First-principles data

Q: What does LAK on r2SCAN geometries give for an O atom (bonded to 1 Ga and 3 Zn; 3.08 Å from the defect) at an O vacancy (charge 0; the missing O was bonded to 4 Zn; nearest metals Zn at 1.5 Å, Zn at 1.7 Å, Zn at 2.4 Å, Zn at 2.9 Å and Zn at 3.0 Å) in a-GaZnO (Ga:Zn = 1:5) (remark: such values missed their lab check; a learned potential made the glass; includes a lasting rearrangement of the glass)?
A: The ¹⁷O NMR quadrupolar coupling parameter C_Q is -2.95 MHz.

Task: estimate the r2SCAN result for an O atom (bonded to 4 In; 3.40 Å from the defect) at an O vacancy with one H 2.8 Å away (charge -1; as H on metal; the missing O was bonded to 4 In; the metals nearest to the vacant site are In at 1.8 Å, In at 2.1 Å, In at 2.1 Å, In at 2.6 Å and In at 3.7 Å) in amorphous-phase In2O3 (remark: such values missed their lab check; a learned potential made the glass; it may ionize in a larger cell; metals trap two of the electrons, and in HSE06 such forms are almost never as stable as charge +1; the sign means little, as η is near 1).
Answer: ¹⁷O NMR quadrupolar coupling parameter C_Q -1.92 MHz and η (EFG) 0.94